Calculated properties

rock-salt ScBi by vdW-DF-cx → E_form -0.7 eV atom⁻¹
orthorhombic Sr3HfNb2O9 [#65] by rSCAN (remark: doubtful: it includes the strain energy of another functional's geometry) → E_form -3.3 eV atom⁻¹
monoclinic ordered In0.4Al0.6P0.4As0.6 [#8] by DFT-PBE → E_form -0.4 eV atom⁻¹
orthorhombic HfTi2TaNb2N6 [#25] by PET-OMAD-S (machine-learned potential) → E_form -1.6 eV atom⁻¹
cubic ordered Ta3Sn0.25Ge0.25Si0.5 [#202] by DFT-r2SCAN → E_form -0.2 eV atom⁻¹
monoclinic Sc5InN6 [#12] by SevenNet-l3i5 (machine-learned potential) → E_form -1.6 eV atom⁻¹
tetragonal Li3TlTe2Se [#123] by PET-MAD-S 1.6 (machine-learned potential) → E_form -0.7 eV atom⁻¹
monoclinic Na6I5Cl [#12] by DFT-PBEsol → E_form -1.5 eV atom⁻¹
trigonal Ta2Nb2CN3 [#156] by PET-OMat-S (machine-learned potential) → E_form -1.0 eV atom⁻¹
α-cristobalite SiO2 [#92] by revPBE (remark: doubtful: it includes the strain energy of another functional's geometry) → E_form -2.7 eV atom⁻¹; vs measured: formation enthalpy = -906 kJ/mol (α-cristobalite, 298 K)
monoclinic InGaScAlO6 [#8] by DFT-r2SCAN (remark: doubtful: it includes the strain energy of another functional's geometry) → E_form -2.6 eV atom⁻¹
HfZrTiSiO8 [I-4m2] by DFT-PBEsol → E_form -3.2 eV atom⁻¹